{"compound": "bixbyite In2O3", "space_group": "Ia-3", "system": "Ti–O defect pair (Ti_In–O_i), charge 0, spin 1/2, on the In site with 6 O at a mean 2.19 Å, about C1 symmetry, nucleus: Ti with 7 O at 1.85 to 2.23 Å, part of the defect, 1.85 Å from the atom with the most spin", "method": "r²SCAN on HSE06 geometries", "remark": "transition-metal guests' couplings missed their lab check; this charge is never the stable one; the orbital term is left out, and may be large; in a test radical the isotropic part was over 25% off the all-electron value", "dipolar hyperfine constant T for ⁴⁷Ti (A∥ = a_iso + 2T) [MHz]": -0.08}
{"compound": "Mg-doped polar orthorhombic Hf0.5Zr0.5O2 (Pca2₁) with Mg on 3.12% of cation sites and charge-compensating vacancies on 1.56% of O sites", "system": "clamped to the polar phase's (001) plane at -3% biaxial strain, in its own lowest orientation, one quasi-random Zr16Hf15MgO63 cell", "method": "DFT (LDA)", "remark": "not checked against measurements", "short lattice constant of the pseudocubic cell [Å]": 4.846, "median of the three pseudocubic lattice parameters [Å]": 5.032, "longest pseudocubic lattice parameter [Å]": 5.252}
{"compound": "polar Pca2₁ phase of HfO2 with 6.25 cat.% Al and F on 3.12% of anion sites", "system": "stress-free, one quasi-random Hf30Al2O62F2 cell, uniform polarization reversal with oxygen crossing the cation planes, through Pbcm", "method": "DFT (r2SCAN)", "remark": "not checked against measurements", "polarization reversal barrier [meV per formula unit]": 166.3, "energy offset of the reversed-polarization state from the starting state, without dopant migration [meV per formula unit]": 6.1, "spontaneous polarisation along c, taken as half the switched charge [μC/cm²]": 73.4}
{"compound": "a-GaZnO (Ga:Zn = 5:1)", "system": "H atom (neighbours Ga at 1.57 Å (which has 3 O); nearest O at 2.26 and 2.42 Å) at an O vacancy holding one H (charge 0; as H on metal; the missing O was bonded to 2 Ga and 1 Zn; nearest metals Ga at 1.7 Å, Ga at 1.8 Å, Zn at 2.4 Å, Ga at 2.9 Å and Ga at 3.1 Å)", "method": "HSE06 on r²SCAN geometries", "remark": "a learned potential made the glass; this form is never the stable one in HSE06", "s-orbital spin population in the atom's PAW sphere [electrons]": 0.001}
{"compound": "a-InGaO (In:Ga = 1:1)", "system": "Ga atom (with a share of the trapped electrons; neighbours O at 1.89, 1.93 and 1.96 Å; nearest metal In at 2.77 Å; 1.69 Å from the defect) at an O vacancy holding one H (charge -1; as H on metal; the missing O was bonded to 3 In and 1 Ga; nearest metals Ga at 1.7 Å, In at 1.8 Å, In at 2.5 Å, Ga at 3.6 Å and Ga at 3.7 Å)", "method": "LAK ΔSCF on r²SCAN geometries", "remark": "not checked against measurements; a learned potential made the glass; metals trap two of the electrons, and in HSE06 such forms are almost never as stable as charge +1; without the cell's charged background, about 0.2 eV higher per unit of positive charge", "Ga 2p chemical shift in binding energy, referenced to the average of all Ga sites in the defect-free film [eV]": -0.48}
{"compound": "fluorosilicate glass (SiOF) with 7% F (modelled as Si36F8O68)", "system": "reaction Si-F + H2 → Si-H + HF of one molecule with one Si-F bond, at one 1.59 Å bond picked as typical, with the attacked Si bonded to 1 F and 3 O, and the leaving F to 1 Si, with the molecule beside it, before it reacts", "method": "r²SCAN+rVV10", "remark": "the glass is a bond-switching model", "leaving-group distance d(Si–F_lg) at the attacked Si [Å]": 1.59, "distance of the molecule's attacking hydrogen atom from the attacked silicon atom [Å]": 4.16, "distance between the attacking H of the molecule and the transferred H [Å]": 0.75, "distance between the leaving F and the transferred H [Å]": 3.43}
{"compound": "amorphous HfO2 with 6.7 OH per nm²", "system": "HfCl4 adsorbed on a full inhibitor layer of hexanethiol (bound by HexSH + OH* → C6H13S* + H2O; 4.2 per nm²), less one molecule per cell,, 1.19 nm² cell", "method": "r²SCAN+rVV10", "remark": "not checked against measurements; includes a rearrangement of the surface; one patch of a glass that a learned potential made", "energy change on adsorption of the intact molecule (negative if bound) [eV]": -1.92}
{"compound": "product complex of the gas-phase protolysis Rh(MeCp)(chd) + HCl → Rh(chd)Cl + MeCpH", "system": "singlet; MeCpH: 1-methylcyclopentadiene, chd: 1,3-cyclohexadiene", "method": "ωB97X-D3(BJ)", "length of the Rh–C bond that is cleaved in the reaction [Å]": 2.14, "MBO(Rh–C) for the bond broken during the reaction": 2.03, "length of the H–Cl bond that is cleaved in the reaction [Å]": 2.49, "MBO(H–Cl) for the bond broken during the reaction": 0.02, "rhodium–chlorine distance for the bond that the reaction forms [Å]": 2.41, "MBO of the Rh–Cl bond that forms in the reaction": 0.72}
{"compound": "Cl on O's site in amorphous InGaZnO4 of low density (5.53 g/cm³)", "system": "charge -1, as a chloride ion, with two electrons trapped near it, with Cl bonded to Zn at 2.34 Å, Zn at 2.35 Å", "method": "DFT (r2SCAN)", "remark": "a learned potential made the glass; the ion has left its site, so it's more like an interstitial near a neutral vacancy", "harmonic wavenumber of the highest localised defect vibration (host immobilised) [cm^-1]": 232, "Bader partial charge on that chlorine [e]": -0.66}
{"compound": "CNH(ads) → NH(ads) + C(ads) on Mo(321)", "method": "r²SCAN+rVV10//rev-vdW-DF2", "remark": "the same calculation in rev-vdW-DF2 missed its lab check", "activation barrier relative to the adsorbed reactant [eV]": 0.80}
{"compound": "gas-phase dissociative ionization e⁻ + RuMe3 → RuMe2⁺ + CH3 + 2 e⁻", "method": "r²SCAN-D4//ωB97X-D3(BJ)", "remark": "not checked against measurements", "E_th (thermochemical, 0 K) [eV]": 9.62}
{"compound": "SiH3CH2CHCH2 on Si-terminated NiSi2(111)", "method": "optB88-vdW//rev-vdW-DF2", "remark": "the same calculation in rev-vdW-DF2 missed its lab check on binding energies", "Gibbs free energy change on adsorption (harmonic) at 200 °C and 10 Pa [eV]": 0.29, "Gibbs free energy change on adsorption (harmonic) at 300 °C and 10 Pa [eV]": 0.57, "Gibbs free energy change on adsorption (harmonic) at 400 °C and 10 Pa [eV]": 0.85}